Calculated properties

TM predicts that Ag1 Cu1 in P4/nmm has a mean atomic volume of 14 Å^3/atom.
r2SCAN gives In2 Pd1 in I4/mcm a mean atomic volume of 21 Å^3/atom.